Calculated properties

Calculations on orthorhombic YMgAlSiO₆ (Ibca) with r2SCAN yield a density of 4.17 g/cm³ and a cohesive energy of 6.46 eV/atom.
With r²SCAN+rVV10, we obtain for tetragonal YPS₄ (I4₁/acd) a density of 3.05 g/cm³, an energy above competing phases of -101 meV/atom and a cohesive energy of 4.60 eV/atom.
Calculations on monoclinic BaSrBeO₃ (P2₁/c) with r2SCAN yield a density of 5.03 g/cm³ and a cohesive energy of 5.60 eV/atom.
With r²SCAN+rVV10, we obtain for HfTa2Bi (P4/nmm) a density of 14.05 g/cm³, an energy above competing phases of 106 meV/atom, a cohesive energy of 6.52 eV/atom and a states at Fermi level of 0.93 per eV per atom.
With r²SCAN0, we obtain for rhombohedral YMg₁₆Si₇O₃₁F (R3m) a density of 3.69 g/cm³.
Calculations on tetragonal CsLiCdSe₂ (I-4m2) with r²SCAN+rVV10 yield a density of 4.86 g/cm³, an energy above competing phases of -44 meV/atom and a cohesive energy of 3.07 eV/atom.
Calculations on orthorhombic BeGaAlO₄ (Imma) with r2SCAN yield a density of 4.70 g/cm³, an energy above competing phases of 100 meV/atom and a cohesive energy of 5.78 eV/atom.
Calculations on hexagonal Nb₄ZnC₃ (P6₃/mmc) with r2SCAN yield a density of 7.63 g/cm³, an energy above competing phases of 42 meV/atom, a cohesive energy of 6.83 eV/atom and a states at Fermi level of 0.16 per eV per atom.
With r²SCAN+rVV10, we obtain for TlNb8P4Se8 (P-6m2) a density of 6.03 g/cm³, a cohesive energy of 5.39 eV/atom and a states at Fermi level of 0.52 per eV per atom.
Calculations on monoclinic Ba₁₀La₂Cu₃O₆N₆ (C2/m) with r2SCAN yield a density of 6.03 g/cm³, an energy above competing phases of 35 meV/atom, a cohesive energy of 4.80 eV/atom and a states at Fermi level of 0.25 per eV per atom.
Calculations on monoclinic PoO(TeO₃) (C2/c) with r²SCAN+rVV10 yield a density of 6.99 g/cm³, an energy above competing phases of 22 meV/atom and a cohesive energy of 3.85 eV/atom.
With HSEsol, we obtain for Cs7LiPt4Br8Cl16 (P-4m2) a density of 4.36 g/cm³ and an energy above competing phases of 21 meV/atom.
Calculations on K2Si2H7 (R3) with r2SCAN yield a density of 1.30 g/cm³, an energy above competing phases of 59 meV/atom and a cohesive energy of 2.64 eV/atom.
With r²SCAN+rVV10, we obtain for 1T-PtS₂ a density of 7.68 g/cm³, an energy above competing phases of -100 meV/atom and a cohesive energy of 4.51 eV/atom. When it is measured, the density is 7.85 g/cm³ (300 K) and the cohesive energy is 4.25 eV per atom (heats of formation).
Calculations on cubic Ni₆TeO₈ (Fm-3m) with r²SCAN+U yield a density of 6.50 g/cm³ and an energy above competing phases of 234 meV/atom.
Calculations on rhombohedral MoSb₂O₆(SO₄)₂ (R-3) with r²SCAN+rVV10 yield a density of 4.53 g/cm³ and a cohesive energy of 4.53 eV/atom.
With r2SCAN, we obtain for NiZn2 (Cmm2) a density of 8.53 g/cm³, an energy above competing phases of 42 meV/atom, a cohesive energy of 2.71 eV/atom and a states at Fermi level of 0.28 per eV per atom.
With r²SCAN+rVV10, we obtain for monoclinic CsK₂Sc₉Te₁₂ (C2/m) a density of 5.12 g/cm³, an energy above competing phases of 46 meV/atom, a cohesive energy of 4.32 eV/atom and a states at Fermi level of 0.48 per eV per atom.
With r2SCAN, we obtain for orthorhombic BaSrPd₃P₃ (Immm) a density of 6.63 g/cm³, an energy above competing phases of 20 meV/atom, a cohesive energy of 4.27 eV/atom and a states at Fermi level of 0.29 per eV per atom.
With r²SCAN+rVV10, we obtain for tetragonal Hf₆Ge₇Se₇ (P4/nmm) a density of 9.33 g/cm³, an energy above competing phases of 70 meV/atom, a cohesive energy of 5.35 eV/atom and a states at Fermi level of 0.12 per eV per atom.
Calculations on orthorhombic Sr₃GeS (Pnma) with r2SCAN yield a density of 3.65 g/cm³ and a cohesive energy of 3.75 eV/atom.
Calculations on orthorhombic Ir₄SnSb₃ (Pmmn) with r2SCAN yield a density of 13.35 g/cm³, an energy above competing phases of 59 meV/atom, a cohesive energy of 5.17 eV/atom and a states at Fermi level of 0.43 per eV per atom.
With r2SCAN, we obtain for tetragonal ScTiCN (P4/mmm) a density of 4.59 g/cm³, an energy above competing phases of 103 meV/atom, a cohesive energy of 6.76 eV/atom and a states at Fermi level of 0.07 per eV per atom.
With r²SCAN+D4, we obtain for triclinic AuGe₁₆F₃₁ (P1) a density of 4.19 g/cm³.
Calculations on Cs2BaHf2O6 (I4/mmm) with r2SCAN yield a density of 6.82 g/cm³, an energy above competing phases of 106 meV/atom and a cohesive energy of 6.04 eV/atom.
With r2SCAN, we obtain for tetragonal ScZr₂N₄ (I-42d) a density of 6.18 g/cm³, a cohesive energy of 6.50 eV/atom and a states at Fermi level of 0.41 per eV per atom.
With r2SCAN, we obtain for BaLa2Hf6N9 (C2/m) a density of 10.88 g/cm³, an energy above competing phases of 34 meV/atom, a cohesive energy of 6.82 eV/atom and a states at Fermi level of 0.29 per eV per atom.
Calculations on monoclinic Co₄IrPd₄ (C2/m) with r2SCAN yield a density of 11.80 g/cm³, a cohesive energy of 4.66 eV/atom and a states at Fermi level of 0.676 per eV per atom.
With r2SCAN, we obtain for orthorhombic BaSrMg₂Ta₂N₆ (Amm2) a density of 6.94 g/cm³, an energy above competing phases of 15 meV/atom and a cohesive energy of 5.63 eV/atom.
Calculations on trigonal InHf₄S₈ (P-3m1) with r2SCAN yield a density of 5.05 g/cm³, an energy above competing phases of 28 meV/atom, a cohesive energy of 5.60 eV/atom and a states at Fermi level of 0.32 per eV per atom.
Calculations on LaB9 (P-3m1) with r²SCAN+rVV10 yield a density of 3.66 g/cm³, an energy above competing phases of 38 meV/atom, a cohesive energy of 6.50 eV/atom and a states at Fermi level of 0.07 per eV per atom.
Calculations on orthorhombic YCo₄Al (Cccm) with r2SCAN yield a density of 6.70 g/cm³, a cohesive energy of 4.65 eV/atom and a states at Fermi level of 0.748 per eV per atom.